Pb3CdS4 in R-3m, no. 166 by PBE => electron effective mass 0.17 electron masses
ScGaInN3 in Pc, no. 7, (2,2) superlattice by AM05 => electron effective mass 0.22 electron masses
Sb2STeI2 in Pmn21, no. 31 by PBE+D3(BJ) => electron effective mass 0.28 electron masses
Cd3ZnTe2Se2 in Pm, no. 6 by PBE => electron effective mass 0.07 electron masses
In2Al2SbAs2P in Pmm2, no. 25, (1,1) superlattice by r²SCAN+D3(BJ) => electron effective mass 0.09 electron masses
ordered AlP0.5As0.5 in P-4m2, no. 115 by PBE+D3 => electron effective mass 0.30 electron masses
MgZnCd2Te4 in Pmm2, no. 25, (1,1) superlattice by rSCAN => electron effective mass 0.13 electron masses
MgCdCl4 in C2/m by PBE+D3 => electron effective mass 0.42 electron masses
MoTeSe in R3m, no. 160 by LDA (VWN) => electron effective mass 0.49 electron masses
Zn4S2SeTe in Pm by PBE => electron effective mass 0.13 electron masses
Ba2F2BrCl in P4mm, 1 + 1 superlattice by revPBE => electron effective mass 0.60 electron masses
Tl2TeCl6 in Fm-3m, no. 225 by PBE => electron effective mass 0.45 electron masses
cubic barium titanium oxide by GLLB-SC => electron effective mass 0.77 electron masses; vs experiment: BaTiO3 (phase not stated): electron mass = 10 m_e (smallest effective mass, slightly oxygen-deficient)
lanthanum orthotantalate in C2/c, no. 15 by SCAN (remark: doubtful) => electron effective mass 1.28 electron masses
chalcopyrite silver aluminum ditelluride by r2SCAN => electron effective mass 0.14 electron masses
NaLiTaNbO6 in R3, no. 146, (1,1) superlattice by PBEsol => electron effective mass 1.15 electron masses